First-principles data

PBEsol run on NbMoNi14 [P4/mmm], point defect Co_{Ni} (site 2 of 5), site fraction 1/28 finished: density of states within about 0.4 eV of the Fermi energy = 1.291 states/eV per atom, spin polarization ratio near the Fermi energy = -27.78 %, total spin moment ms of the cell = 6.372 μ_B, largest on-site spin moment = 1.892 μ_B
r2SCAN run on La3IrNi2Sn3 [P31m], point defect V_{Sn}[0], pure-element reservoirs, 27-atom supercell finished: formation energy = 2.65 eV
MACE-MPA-0 (machine-learned potential) run on HfTi3Al2 [P-3m1], vanadium-on-hafnium substitution, site fraction 1/6 finished: substitutional energy = 0.67 eV
AM05 run on Y3ScIn4 [P4/mmm], (110) facet, thickness t = 12.9 Å finished: work function φ = 3.22 eV
r2SCAN run on URhAl [P-62m], point defect Ni_{Rh} (next to 6 Al and 3 U), site fraction 1/9 finished: density of states within about 0.4 eV of the Fermi energy = 1.103 states/eV per atom, spin polarization ratio near the Fermi energy = 44.65 %, total spin moment ms of the cell = 20.77 μ_B, largest on-site spin moment = 2.102 μ_B
DD-RSH-CAM run on Sr3CaS4 [Cmmm], point defect N_{S} (next to 1 Ca and 5 Sr), site fraction 1/16 finished: calculated max. energy gap near EF = 3.340 eV, calculated energy gap between occupied and unoccupied states = 3.340 eV, total spin moment ms of the cell = 1 μ_B, largest on-site spin moment = 0.901 μ_B
r2SCAN run on NbSiSb [P4/nmm], (101) facet, thickness t = 9.9 Å finished: mean nearest-neighbour (NN) spacing = 2.676 Å, slab thickness d between the centres of the outermost atoms = 9.278 Å, minimum distance between any two atoms = 2.488 Å
r2SCAN run on La2Pt8Cu2Al3Ga [Pm] finished: volume = 17.4 A^3/atom